First-principles data

half-Heusler LuNiSb (F-43m); PBE0; computed band gap: 1.11 eV
fcc rhodium metal; LDA; density of states within about 0.4 eV of the Fermi level: 1.311 states/eV per atom